DFT results

Compound  System  Functional  Remark  Product complex (PC) electronic energy relative to infinitely separated reactants [kJ mol⁻¹]
the aqueous cleavage of the Ge-Si bond of GeH(SiH3)(OH)-SiH3 (a cluster model of SiGe) by water (helped by H3PO4)  3 further explicit waters, etchant at 1 mol/L, direct path with no adduct  ωB97M-V/SMD//B3LYP-D4  this method missed its lab check  -57.8
Ge-Ge bond cleavage in Ge(GeH$_3$)(OH)$_2$-GeH$_3$ (a cluster model of germanium) by HF$_2$⁻ in aqueous solution  associative path, 1 extra explicit water, 1 M etchant  ωB97M-V/SMD//B3LYP-D4  this method missed its lab check; with so few waters the separated reactants lie too high, so the etchant seems too reactive  -66.8